Calculated properties

cubic Fe$_{13}$Sn$_3$ (#221) / DFT-PBEsol / magnetic moment per atom: 1.78 μB per atom
Sr4CrFeO6 (C2/m) / vdW-DF2 / magnetic moment per atom: 0.17 μB per atom
rhombohedral AgCo$_4$ (#166), on the lattice of Co4Cu / DFT (r2SCAN) / magnetic moment per atom: 1.42 μB per atom
monoclinic Cr$_2$N$_4$TiV (#8), on the lattice of Cr2TiNbN4 / DFT-PBEsol / magnetic moment per atom: 0.00 μB per atom